Computed values

vdW-DF3-opt1 predicts that the (010) surface plane of ZnAl3 in No. 12 (8.4 Å film) (remark: doubtful: it includes the strain energy of another functional's geometry) has an E_surf of 1.0 J m⁻².
DFT-LDA gives the (110) surface plane of Co2C in No. 58 (12.2 Å film) (remark: doubtful: it includes the strain energy of another functional's geometry) an E_surf of 3.0 J m⁻².
DFT (PBEsol) gives the (110) surface plane of Ti3Fe2Ga in No. 123 (8.2 Å film) an E_surf of 2.2 J m⁻².
HSE06 hybrid DFT gives the (110) surface plane of ZrMoO4 in No. 141 (3.5 Å film) an E_surf of 1.0 J m⁻².
WC gives the (10-10) surface of Ba2Sr7 in P-3m1 (11.6 Å film) (remark: doubtful: it includes the strain energy of another functional's geometry) an E_surf of 0.6 J m⁻².
r2SCAN meta-GGA predicts that the (11-20) surface plane of SrCuO6I in No. 149 (5.1 Å film) has an E_surf of 1.1 J m⁻².
DFT-LDA predicts that the (110) surface plane of CrTi2Te4 in No. 12 (10.8 Å film) (remark: doubtful: it includes the strain energy of another functional's geometry) has an E_surf of 0.8 J m⁻².
BEEF-vdW gives the (110) surface plane of TiV2 in No. 139 (8.6 Å film) (remark: doubtful: it includes the strain energy of another functional's geometry) an E_surf of 2.2 J m⁻².
DFT (PBEsol) gives the (11-20) surface of Co4Pd2Ni in R3m (3.9 Å film) an E_surf of 2.3 J m⁻².
DFT-LDA gives the (11-20) surface plane of Pb2CdSnSe4 in No. 160 (4.2 Å film) (remark: doubtful: it includes the strain energy of another functional's geometry) an E_surf of 0.3 J m⁻².
r2SCAN meta-GGA gives the (001) surface plane of ThTlTe2Br in No. 11 (9.1 Å film) an E_surf of 0.1 J m⁻².
PET-OMat-S (machine-learned potential) gives the (010) surface plane of CdZn2S3 in No. 9 (17.6 Å film) an E_surf of 0.4 J m⁻².
HSE06 hybrid DFT predicts that the (100) surface plane of Al5P2As3 in No. 5 (8.8 Å film) has an E_surf of 1.6 J m⁻².
HSE06 hybrid DFT gives the (110) surface plane of TaSe4 in No. 124 (8.3 Å film) (remark: doubtful: it includes the strain energy of another functional's geometry) an E_surf of 0.0 J m⁻².
HISS gives the (100) surface of SrZnGa2Sn in Imm2 (8.9 Å film) (remark: doubtful: it includes the strain energy of another functional's geometry) an E_surf of 0.6 J m⁻².
DFT (PBEsol) gives the (10-10) surface plane of Ru5Co in No. 155 (8.0 Å film) an E_surf of 3.7 J m⁻².
HSEsol gives the (100) surface of Pd4Ag3Ga in I4/mmm (4.2 Å film) (remark: doubtful: it includes the strain energy of another functional's geometry) an E_surf of 1.3 J m⁻².
r²SCAN+rVV10 gives the (010) surface plane of Pb5SnS6 in No. 12 (18.7 Å film) an E_surf of 0.6 J m⁻².
vdW-DF3-opt2 predicts that the (101) surface plane of YCu4Al2 in No. 139 (4.0 Å film) (remark: doubtful: it includes the strain energy of another functional's geometry) has an E_surf of 1.7 J m⁻².
r²SCAN+SOC predicts that the (10-11) surface plane of AlB2-type YSi2 (10.4 Å film) (remark: doubtful: it includes the strain energy of another functional's geometry) has an E_surf of 0.6 J m⁻².
r²SCAN+rVV10 gives the (110) surface plane of Fr2NaAlCl6 in No. 225 (10.9 Å film) (remark: doubtful: it includes the strain energy of another functional's geometry) an E_surf of 0.3 J m⁻².
HSE12s predicts that the (101) surface of ZrV2Ga4 in I4/mmm (8.0 Å film) (remark: doubtful: it includes the strain energy of another functional's geometry) has an E_surf of 1.7 J m⁻².
r²SCAN+D3(BJ)-ATM+SOC gives the (110) surface plane of half-Heusler LiGaSi (16.4 Å film) (remark: doubtful: it includes the strain energy of another functional's geometry) an E_surf of 1.2 J m⁻².
r2SCAN meta-GGA predicts that the (010) surface plane of ZrVS4 in No. 7 (6.0 Å film) has an E_surf of 0.3 J m⁻².
N12-SX gives the (10-10) surface plane of RbTlI2 in No. 166 (8.7 Å film) (remark: doubtful: it includes the strain energy of another functional's geometry) an E_surf of 0.2 J m⁻².
r2SCAN meta-GGA gives the (101) surface of Hf5SnSb2 in I4/mcm (7.5 Å film) an E_surf of 1.3 J m⁻².
DFT (PBEsol) predicts that the (010) surface of LiCN in Pnma (9.1 Å film) has an E_surf of 0.1 J m⁻².
r2SCAN meta-GGA gives the (001) surface plane of Au2Pd3Sn2 in No. 12 (6.5 Å film) an E_surf of 0.9 J m⁻².
DFT (PBEsol) predicts that the (010) surface plane of PtSeTe in No. 11 (5.9 Å film) has an E_surf of 0.9 J m⁻².
r²SCAN+SOC gives the (100) surface plane of CdSe in No. 59 (10.8 Å film) (remark: doubtful: it includes the strain energy of another functional's geometry) an E_surf of 0.3 J m⁻².
HSE06 hybrid DFT predicts that the (100) surface of La3Ni2Ge2 in Immm (6.4 Å film) (remark: doubtful: it includes the strain energy of another functional's geometry) has an E_surf of 1.1 J m⁻².
r2SCAN meta-GGA predicts that the (11-20) surface plane of RbHgTlCl6 in No. 149 (10.2 Å film) (remark: doubtful: it includes the strain energy of another functional's geometry) has an E_surf of 0.1 J m⁻².